First-principles data

* Pd5Se2 in C2/c: r²SCAN+SOC D(E) averaged from about 0.4 eV below to about 0.4 eV above EF 0.601 states/eV per atom
* Ti4C3S in P63/mmc, N dopant on a C site (site 2 of 2), with 16.7% nitrogen: DFT (r2SCAN) D(E) averaged from about 0.4 eV below to about 0.4 eV above EF 0.353 states/eV per atom
* Mo2IrCo intermetallic in P4/mmm: DFT (r2SCAN) D(E) averaged from about 0.4 eV below to about 0.4 eV above EF 0.710 states/eV per atom
* ordered TaNiGe0.5Si0.5 in Pmc21: hybrid DFT (HSE06) D(E) averaged from about 0.4 eV below to about 0.4 eV above EF 0.380 states/eV per atom
* ruthenium boride Ru2B3 in P63/mmc: r²SCAN+D3(BJ) D(E) averaged from about 0.4 eV below to about 0.4 eV above EF 0.190 states/eV per atom
* Pt5Cu3 intermetallic in R-3m, Pd dopant on a Pt site (site 2 of 3), with 20% palladium: DFT (LDA) D(E) averaged from about 0.4 eV below to about 0.4 eV above EF 0.689 states/eV per atom
* ZnGeH6 in R-3, Cu dopant on a Zn site, sublattice concentration 1/4: DFT (r2SCAN) D(E) averaged from about 0.4 eV below to about 0.4 eV above EF 0.087 states/eV per atom
* Mg2Rh intermetallic in I4/mmm: DFT (LDA) D(E) averaged from about 0.4 eV below to about 0.4 eV above EF 0.343 states/eV per atom
* rhodium palladium germanide RhPd3Ge4 in Pm, neutral Rh-site vacancy, simulation box of 32 atoms: DFT (r2SCAN) D(E) averaged from about 0.4 eV below to about 0.4 eV above EF 0.270 states/eV per atom
* titanium indium nitride Ti2InN in P63/mmc, Hf dopant on a Ti site, sublattice concentration 1/16: DFT (r2SCAN) D(E) averaged from about 0.4 eV below to about 0.4 eV above EF 0.503 states/eV per atom
* Ba2MgAg2 in P4/mbm, Al substituting for Mg, 1 in 6: r²SCAN+SOC D(E) averaged from about 0.4 eV below to about 0.4 eV above EF 0.665 states/eV per atom
* InGa5N5As in Cm, neutral Cu in an interstitial position, simulation box of 36 atoms: DFT (r2SCAN) D(E) averaged from about 0.4 eV below to about 0.4 eV above EF 0.082 states/eV per atom
* Ti3NbCo4 in P4/mmm: v2-sregTM D(E) averaged from about 0.4 eV below to about 0.4 eV above EF 1.114 states/eV per atom
* ordered W0.125Mo0.875 in R-3m, neutral W-site vacancy, simulation box of 32 atoms: hybrid DFT (HSE06) (remark: doubtful) D(E) averaged from about 0.4 eV below to about 0.4 eV above EF 0.453 states/eV per atom
* ordered Mg1.5Cd0.5IrSi in Cm: optPBE-vdW D(E) averaged from about 0.4 eV below to about 0.4 eV above EF 0.221 states/eV per atom
* FeSi in Pm-3m, Ag substituting for Fe, 6.25% Ag: hybrid DFT (HSE06) (remark: doubtful) D(E) averaged from about 0.4 eV below to about 0.4 eV above EF 0.181 states/eV per atom
* W2B in I4/mcm, As substituting for W, 1 in 16: HSEsol D(E) averaged from about 0.4 eV below to about 0.4 eV above EF 0.387 states/eV per atom
* La8Sb5Te in I-4, neutral Sb-site vacancy (site 1 of 2), simulation box of 28 atoms: r²SCAN+D3(BJ) D(E) averaged from about 0.4 eV below to about 0.4 eV above EF 0.963 states/eV per atom
* lanthanum platinum germanide La2PtGe3 in Pmm2, Sr dopant on a La site (next to 8 Ge and 4 Pt), sublattice concentration 1/8: r²SCAN+SOC D(E) averaged from about 0.4 eV below to about 0.4 eV above EF 0.396 states/eV per atom
* Rh3Al intermetallic in P4/mbm, Ag dopant on a Rh site (12-fold site), sublattice concentration 1/24: hybrid DFT (HSE06) D(E) averaged from about 0.4 eV below to about 0.4 eV above EF 0.519 states/eV per atom
* SrMg6In6 intermetallic in C2/m, neutral Mg-site vacancy (site 3 of 3), simulation box of 26 atoms: r²SCAN+rVV10 D(E) averaged from about 0.4 eV below to about 0.4 eV above EF 0.393 states/eV per atom
* lead oxide PbO2 in Pnma, Y dopant on a Pb site, sublattice concentration 1/8: DFT (r2SCAN) D(E) averaged from about 0.4 eV below to about 0.4 eV above EF 0.808 states/eV per atom
* NiAs-type ScTe, W dopant on a Sc site, with 25% tungsten: rev-vdW-DF2 D(E) averaged from about 0.4 eV below to about 0.4 eV above EF 0.793 states/eV per atom
* Mo3Cr intermetallic in Pm-3n, neutral Mo-site vacancy, simulation box of 32 atoms: hybrid DFT (HSE06) D(E) averaged from about 0.4 eV below to about 0.4 eV above EF 0.507 states/eV per atom